## gaseous cyclo[C(CCH2)CHCHCHCH], 10 Pa in 100 Pa N2
unimolecular rate theory on ωB97M(2)//PBE0-D3(BJ) results
remark: the same calculation in ωB97M-V missed its lab check on main-group rates; faster routes may be missing
upper-limit log10 k_tot (k_tot in s⁻¹), single-step unimolecular dissociation, all channels, 100 °C: -30.9
upper-limit log10 k_tot (k_tot in s⁻¹), single-step unimolecular dissociation, all channels, 200 °C: -20.8
upper-limit log10 k_tot (k_tot in s⁻¹), single-step unimolecular dissociation, all channels, 300 °C: -14.1
upper-limit log10 k_tot (k_tot in s⁻¹), single-step unimolecular dissociation, all channels, 400 °C: -9.5
lower-limit temperature for total one-step unimolecular decomposition at 0.01 s⁻¹: 660 °C

## β-silicon nitride, La incorporated on the Si sublattice (LaSi), charge state -1, off-site La (interstitial–vacancy-like), free-carrier scattering neglected, directionally averaged
HSE06 (partly with r2SCAN force constants) + T-matrix and Boltzmann transport results
remark: the same calculation in r2SCAN missed its lab check on dopants that give free carriers; the defect's scattering is probably a little low; this method makes the pure crystal's conductivity far too high
lattice thermal conductivity κ_L (300 K, 1e17 defects/cm³): 203 W/(m K)
lattice thermal conductivity κ_L (300 K, 1e18 defects/cm³): 193 W/(m K)
lattice thermal conductivity κ_l (300 K, 1e19 defects/cm³): 142 W/(m K)
phononic thermal conductivity at 300 K with 1 × 10²⁰ defects per cubic centimeter: 54.9 W/(m K)

## the gas-phase addition MoO2I2 + SiH4 → Mo(SiH3O)(OH)I2
ωB97X-D3(BJ) results
product H-Si distance for the bond that was broken: 4.89 Å
Mayer bond order of the broken H-Si bond in the product: 0.00
new H–O bond length in the product: 0.97 Å
Mayer bond order between the newly bonded H and O atoms in the product: 0.93
new Si–O bond length in the product: 1.67 Å
Mayer bond order between the newly bonded Si and O atoms in the product: 0.98

## SiH4 adsorbate on the silicon-terminated (111) face of TiSi2 in the C54 structure
rev-vdW-DF2 results
remark: this method missed its lab check; a pose with a barely broken bond is lower; some starts fell apart, so it may be short-lived
energy of adsorption (negative = exothermic): -0.20 eV

## regular Si–O bond near the interface between amorphous InGaZnO4 and amorphous SiO2 on top of it, 0.1 Å into the amorphous InGaZnO4 from interface 2, total charge 0, reaction: Si-O + H2 → Si-H + H-O
HSE06 results
remark: one path at one site in one model; an end point may not be fully relaxed; more than one step, with one saddle converged; not checked against measurements
energy of the transition state with respect to the neutral site plus free H2: 2.18 eV

## free-standing (101) slab of tetragonal (P42/nmc) HfO2 with 6 cation layers, hkl for a 3.6 × 3.6 × 5.2 Å cell, adsorbate-free, 2 Hf → Sm substitution + 1 O vacancy per 45 Å² cell, Sm in cation layer 1 from the surface
LDA on r2SCAN+rVV10 geometries results
remark: not checked against measurements; the doped film is only metastable
solution energy (taking up bixbyite Sm2O3 and giving off monoclinic HfO2): -1.074 eV per Sm
change in vacuum-level discontinuity on dopant incorporation (surface near the dopants minus remote surface): -0.25 eV

## tantalum (space group Im-3m), substitutional Ti (TiTa)
LAK + defect scattering theory results
remark: spin-orbit coupling would change it
residual resistivity increase per at.% of defects, dilute limit: 0.639 μΩ cm per at.%

## cyclo[CH2CH2CH2CH2CH2]* → cyclo[CH2CH2CH2CH2CH]* + H* on Si-terminated PtSi(011) (b < a < c)
rev-vdW-DF2 results
remark: not checked against measurements
energy of reaction with all species adsorbed separately: -1.10 eV

## an isolated pair of neutral S and Sr atoms, lowest electronic state found, classical scattering by the repulsive part of the potential, by centre-of-mass energy
scalar-relativistic r2SCAN results
remark: not checked against measurements
momentum transfer cross-section σ_mt at a collision energy of 100 eV: 4.09 Å²
momentum transfer cross-section σ_mt at a collision energy of 300 eV: 2.40 Å²
momentum transfer cross-section σ_mt at a collision energy of 1000 eV: 1.14 Å²
momentum transfer cross-section σ_mt at a collision energy of 3000 eV: 0.542 Å²

## amorphous SiO2 with 4.1 OH per nm², reaction [C4H10O2Si]H* + Ru(EtCp)2 → [C4H10O2Si]Ru(EtCp)* + EtCpH (Ru(EtCp)2 = bis(ethylcyclopentadienyl)ruthenium) at a full inhibitor layer of butyltrihydroxysilane (bound by Si(nBu)(OH)3 + H* → SiC4H11O2* + H2O; 2.8 per nm²), less one molecule per cell,, 1.45 nm² cell, gas at 10 Pa
transition-state theory on r2SCAN+rVV10 results
remark: not checked against measurements; an unconfirmed saddle; one patch of a glass that a learned potential made; the slab has a lower form; with estimated vibrations
log10(A / s⁻¹) for the reaction from the adsorbed state at 250 °C: 11.1
lg(k/s⁻¹) for the reaction starting from the adsorbed state, 250 °C: -8.9

## the aqueous cleavage of the In-O bond of In(OH)2(H2O)-OGa(OH)2(H2O) (a cluster model of an oxide of In, Ga, Zn or Sn, such as IGZO or ITO) by HF with H3O⁺, 3 further explicit waters, etchant at 1 mol/L, its parts already together, a path on which the metal first binds the new group
B3LYP-D4/C-PCM results
remark: this method missed its lab check; the metal has fewer neighbors than in many solids, so may react far more easily than its film; the metal may hold too few waters; ωB97M-V's barriers on metals are below measured ones; forms with a further bridge, which can be much lower, were left out
free energy difference at 25 °C between the two points that fix the ωB97M-V barrier (upper minus lower): 49.4 kJ mol⁻¹

## KHg2 (space group Imma), r2SCAN structure, axes a < b < c
PBEsol + Boltzmann transport with a constant relaxation time results
remark: the same calculation in r2SCAN missed its lab check on Hall coefficients for a constant mean free path
ordinary R_H (B ∥ a, B → 0, 295 K): -3.96 ×10⁻¹⁰ m³/C
295 K ordinary Hall coeff. (low field, B along b, − for electrons, + for holes): -1.66 ×10⁻¹⁰ m³/C
low-field ordinary Hall coeff. (295 K, B ∥ c, n-type negative): -2.18 ×10⁻¹⁰ m³/C
direction-averaged initial slope dρ_H/dB of the ordinary Hall resistivity at 295 K (negative if electron-like): -2.60 ×10⁻¹⁰ m³/C

## Ca-doped brookite TiO2 (1 Ca on Ti sites and 1 oxygen vacancy per 16 f.u.), most stable of the configurations tested, unstressed, P1 space group
HSE06 on r2SCAN+rVV10 geometries results
remark: not checked against measurements; the brookite cell's phonons weren't tested
calculated energy gap: 4.12 eV

## am-InGaZnO4, O atom (bonded to 1 In and 3 Zn; 3.80 Å from the defect) at interstitial H (charge -1; as a hydroxyl; nearest metals Zn at 2.4 Å, Ga at 2.4 Å, Zn at 2.7 Å, In at 3.1 Å and In at 3.3 Å)
r2SCAN results
remark: such values missed their lab check; a learned potential made the glass; metals trap two of the electrons, and in HSE06 such forms are almost never as stable as charge +1; includes a lasting rearrangement of the glass
¹⁷O quadrupole coupling constant (C_Q): 2.90 MHz
quadrupole asymmetry parameter η: 0.53

## otherwise hydrogen-terminated Si(110) surface, band of the Si-H stretch of SiH bonded to Ge and two Si (one mode per cell) at the reacting site after the step Cl* + H* → HCl(g) (at two bonded surface atoms (Ge-Cl and Ge-H)), lateral cell size 1.3 nm²
r2SCAN+rVV10 results
remark: the product may have lower forms
harmonic frequency: 2129 cm⁻¹
fundamental frequency in the Morse oscillator model: 2048 cm⁻¹
harmonic frequency of the deuterated isotopologue (D replacing H): 1531 cm⁻¹

## gas-phase dissociative ionization e⁻ + AlMe2(vinyl) → AlMe2 + C2H3⁺ + 2 e⁻
CCSD(T)//ωB97X-D3(BJ) results
remark: not checked against measurements
thermodynamic threshold energy at 0 K: 12.57 eV